Simulation summary

We ran DFT-r2SCAN on the (0001) surface of NbNi3 in P63/mmc (4.3 Å film) and found that its electron work function is 4.90 eV.

We ran DFT-r2SCAN on a (100)-oriented film of YPd2Ga (about 7 Å thick, with Al for the outermost Ga) and found that its electron work function is 4.31 eV.

We ran DFT-PBEsol on the (100) surface of Ta2NbW2Mo4 in C2/m (6.4 Å film) and found that its electron work function is 4.38 eV.

When the (100) face of U2Fe2Sn in P4/mbm (7.2 Å film) is calculated with SOGGA, the electron work function is 3.26 eV.